DFT results

When monoclinic Ca5Au5Zn2 intermetallic in C2/m is calculated with r²SCAN, the volume per atom is 24 Å3/atom.
We ran r²SCAN on orthorhombic Ba2Au3Ge (barium gold germanide) in Pmm2 and found that its reflection dip wavelength λ_dip is 520 nm and its reflectivity at the dip wavelength is 40 %.